Simulation summary

Co-Ni compound Co2Ni, (001) slab, around 10 Å thick, {100} surface in the parent cubic setting, substitutional Rh on the outermost Co sites by PBEsol → magnetic moment per atom 1.2 μB per atom
Ru-Co-Ag compound RuCo2Ag (space group P3m1), (11-20) face, film thickness 5.3 Å by PBEsol → magnetic moment per atom 0.9 μB per atom
ordered Ba0.5Sr1.5VO4 (space group Amm2) by r2SCAN → magnetic moment per atom 0.1 μB per atom
Mn-Fe-Pd-Ni compound MnFe2PdNi2 (space group P4mm), (110) face, film thickness 5.5 Å by r2SCAN → magnetic moment per atom 2.0 μB per atom
barium manganese fluoride BaMnF4 (space group Cmc21), (010) face, film thickness 7.5 Å by r²SCAN+rVV10 (remark: not the ground state) → magnetic moment per atom 0.8 μB per atom
vanadium tin oxide VSnO4 (space group I41md), (110) face, film thickness 4.6 Å by GAM → magnetic moment per atom 0.0 μB per atom
Ti-Tl compound Ti5Tl3 (space group Cmmm) by mTASK → magnetic moment per atom 1.1 μB per atom
neptunium iodide NpI3 (space group Cmcm) by HSE06+D3(BJ) → magnetic moment per atom 1.0 μB per atom